Ga3AlAs4 (space group Pmm2) by DFT-PBE → calculated smallest direct gap 0.519 eV [expt.: Ga0.75Al0.25As (alloy, F-43m): band gap = 1.81 eV (film, 300 K, direct, reflectivity)]